Simulation summary

| Compound | Symmetry | Case | Method | Remark | Vacancy trapping energy of interstitial hydrogen neglecting zero-point energy (positive when trapping is favorable) [eV] | Zero-point-corrected vacancy binding energy E_bind of interstitial H (ZPE from r2SCAN, positive when binding is favorable) [eV] |
|---|---|---|---|---|---|---|
| V2AlC | P63/mmc | H trapped at a vacancy of V, H next to 3 V, one Al atom moved from its own site to a site of V | RPBE on rescaled r2SCAN geometries | not checked against measurements | 0.66 | 0.63 |